Q: What does HSE06-D3//r²SCAN+rVV10 give for WF6-adsorbed fluorinated α-Al2O3(1-102) slab with 8.2 terminal and 8.2 bridging F per nm² (coverage 0.82 per nm², intact) (remark: not checked against measurements; the surface is metastable, as it has a lower form; a bond of the surface opens)?
A: The E_ad (negative values indicate attraction to the surface) is -0.89 eV.

Task: estimate the r²SCAN+rVV10 result for acetylacetone (enol) adsorbed on bare rutile GeO2(110) (coverage 0.93 per nm², intact) (remark: depends on the slab's thickness; at best metastable, as a reacted form is lower in r2SCAN+rVV10).
Answer: E_ad (negative values indicate attraction to the surface) -1.88 eV

Q: What does rev-vdW-DF2 give for atomic I adsorbed on Si-terminated TaSi2(10-12) precovered with 3.9 N(CH3)2 per nm² (1.53 nm² cell) (remark: this method missed its lab check on clean surfaces)?
A: The adsorption energy, with more negative values meaning stronger binding is -2.44 eV.

Q: What does r²SCAN+rVV10//rev-vdW-DF2 give for SiH3CH3 adsorption on NiSi(111) terminated by both Ni and Si, bearing 1.9 preadsorbed ethylcyclopentadienyl ligands per nm² (1.54 nm² cell) (remark: the same calculation in rev-vdW-DF2 missed its lab check on clean surfaces)?
A: The adsorption energy, with more negative values meaning stronger binding is -0.42 eV.

Q: What does optB88-vdW//rev-vdW-DF2 give for HI on the Ru(0001) surface at a cod precoverage of 1.3 molecules nm⁻² (1.59 nm² cell, cod: 1,5-cyclooctadiene) (remark: the same calculation in rev-vdW-DF2 missed its lab check on clean surfaces)?
A: The adsorption energy, with more negative values meaning stronger binding is -0.72 eV.

Task: estimate the RPBE-D3//r²SCAN+rVV10 result for RuCp2 adsorbed on Si(111), with one OH on each top Si atom (coverage 0.87 per nm², intact) (remark: not checked against measurements; an idealized termination).
Answer: E_ad (negative values indicate attraction to the surface) -0.57 eV

Task: estimate the RPBE//rev-vdW-DF2 result for (CH3)2NNH2 adsorbed on Ir(111) precovered with 2.5 Me-amd per nm² (1.61 nm² cell, Me-amd: N,N'-dimethylacetamidinate) (remark: the same calculation in rev-vdW-DF2 missed its lab check on clean surfaces).
Answer: adsorption energy, with more negative values meaning stronger binding 0.68 eV

Task: estimate the r²SCAN+rVV10//rev-vdW-DF2 result for Al(N(CH3)2)3 adsorbed on Al/Sc-terminated Al3Sc(111) precovered with 3.4 N(CH3)2 per nm² (2.03 nm² cell) (remark: the same calculation in rev-vdW-DF2 missed its lab check on clean surfaces).
Answer: adsorption energy, with more negative values meaning stronger binding -0.62 eV

Q: What does r²SCAN+rVV10//rev-vdW-DF2 give for tmeda adsorbed on Co/Si-terminated CoSi2(110) (tmeda: tetramethylethylenediamine) (remark: the same calculation in rev-vdW-DF2 missed its lab check)?
A: The adsorption energy, with more negative values meaning stronger binding is -1.71 eV and the formation energy referenced to gas-phase CH4, NH3 and H2 is 4.77 eV.

Task: estimate the RPBE//rev-vdW-DF2 result for Mo(acac)3 adsorbed on Mo(110) precovered with 8.0 CO per nm² (1.75 nm² cell, acac: acetylacetonate) (remark: the same calculation in rev-vdW-DF2 missed its lab check on clean surfaces).
Answer: adsorption energy, with more negative values meaning stronger binding 2.61 eV and coverage-induced change in adsorption energy from the clean surface (positive if weaker) 4.60 eV

Q: What does ωB97M-V//r²SCAN+rVV10 give for ZrCl4 adsorbed on the bare (111) surface of Ge in a (2×2) adatom plus rest-atom reconstruction (coverage 0.60 per nm², intact) (remark: the same calculation in r2SCAN+rVV10 missed its lab check)?
A: The E_ad (negative values indicate attraction to the surface) is -1.22 eV.

Task: estimate the RPBE-D3//r²SCAN+rVV10 result for GaMe3 adsorbed on GaN(0001), with three F for every four top Ga atoms (coverage 0.95 per nm², intact) (remark: not checked against measurements; the slab has an unscreened polarization field; at best metastable, as a reacted form is lower in r2SCAN+rVV10; a bond of the surface opens).
Answer: E_ad (negative values indicate attraction to the surface) -1.64 eV

Task: estimate the RPBE-D3//r²SCAN+rVV10 result for octafluorocyclobutane adsorbed on hydroxylated monoclinic HfO2(001), with 7.6 bridging OH per nm² (coverage 0.95 per nm², intact) (remark: not checked against measurements).
Answer: E_ad (negative values indicate attraction to the surface) -0.26 eV

Task: estimate the HSE06-D3//r²SCAN+rVV10 result for InMe3 adsorbed on α-cristobalite SiO2(101) with 4.9 Si-H per nm² (coverage 0.61 per nm², intact) (remark: not checked against measurements).
Answer: E_ad (negative values indicate attraction to the surface) -0.62 eV

Task: estimate the RPBE//rev-vdW-DF2 result for CH3 on Co/Si-terminated CoSi(100) with 8.5 preadsorbed Cl atoms/nm² (1.17 nm² cell) (remark: the same calculation in rev-vdW-DF2 missed its lab check on clean surfaces; the surface itself rearranges).
Answer: adsorption energy, with more negative values meaning stronger binding -0.35 eV and coverage-induced change in adsorption energy from the clean surface (positive if weaker) 1.43 eV

Task: estimate the RPBE//rev-vdW-DF2 result for Si3H8 on Si-terminated NbSi2(10-12) with 9.1 Cl atoms per nm² preadsorbed (1.53 nm² cell) (remark: the same calculation in rev-vdW-DF2 missed its lab check on clean surfaces; the surface itself rearranges; an adsorbed state may be short-lived; it may split as it lands; the layer has a lower arrangement that the search missed; the search may have missed a lower arrangement of the layer; may include a further rebuilding of the surface).
Answer: adsorption energy, with more negative values meaning stronger binding 0.35 eV